Simulation summary

According to revPBE, Ba1 O6 Sb1 Sr1 V1 (Pm) (remark: doubtful: the cell and its end members may not have kept one structure) has an energy of mixing from Ba2SbVO6 and Sr2SbVO6 in the Pm structure of 8.526 meV/atom.